Simulation summary

DD-r²SCANH predicts that Nb3KCs2O9 in P3m1 has a calculated band gap of 4.96 eV.
r2SCAN predicts that CaBaGe4O10 in P1 has a formation energy of -2.22 eV per atom.
r2SCAN predicts that AlZr3 in Pmmn has a density of 5.875 g/cm³, a mean distance to the nearest neighbour of 3.014 Å, a lattice constant a of 5.079 Å, a lattice constant b of 6.040 Å, a lattice constant c of 5.540 Å and a mean distance from the Al site to its 12 nearest neighbours of 3.097 Å. In the lab, AlZr3 (Pm-3m) shows a density of 5.971 g/cm³ (X-ray density).
r2SCAN predicts that RbKAuAs in P21/m has a mean electron effective mass of 0.34 electron masses.
HSE06 gives Pt2MoZr3 in P4/mmm a density of states within about 0.2 eV of the Fermi level of 0.631 states/eV per atom.
r2SCAN predicts that Al2Mo3TaTi4 in P4mm has a density of 7.331 g/cm³, a mean distance to the nearest neighbour of 2.727 Å, a lattice constant a of 3.257 Å, a lattice constant c of 15.25 Å and a mean distance from the Mo site to its first shell of neighbours of 2.811 Å.
PET-OMat-S (machine-learned potential) gives Cu6PdRh in P4/mmm a bulk modulus of 158 GPa.
r2SCAN predicts that Li3Ni in P4/mmm has a density of states within about 0.2 eV of the Fermi level of 0.523 states/eV per atom, a mean Fermi velocity of 5.436 10⁵ m/s, a Drude plasma energy (mean over directions) of 5.935 eV, a Drude plasma energy (in the basal plane) of 6.566 eV, a Drude plasma energy (along c) of 4.412 eV and a resistivity times mean free path, ρλ (mean over directions) of 9.380 10⁻¹⁶ Ω m².